HSE12 run on Ag3Au4La2(001) (space group Fmmm), 7.2 Å thick (remark: doubtful) finished: WF = 3.7 eV